DFT results

formula	symmetry	case	functional	average nearest-neighbor outward relaxation at the defect site [Å]	maximum host-atom displacement [Å]
rhombohedral IrCo3Si4	R3	neutral antisite silicon on the iridium sublattice, calculated in a cell of 32 atoms	GGA-PBE	-0.050	0.206
tetragonal MgTiCo6C2	P4/mmm	neutral antisite titanium on the cobalt sublattice (site 1 of 3), calculated in a cell of 40 atoms	GGA-PBEsol	0.075	0.087
trigonal GaAl2PAs2	P3m1	neutral gallium vacancy defect, calculated in a cell of 24 atoms	GGA-PBEsol	-0.168	0.187
triclinic GaAl5P4Sb2	P1	neutral antimony vacancy defect (next to 4 Al), calculated in a cell of 24 atoms	r2SCAN meta-GGA	-0.173	0.832
trigonal TiMoC	P3m1	neutral antisite molybdenum on the titanium sublattice, calculated in a cell of 27 atoms	GGA-PBE	0.018	0.018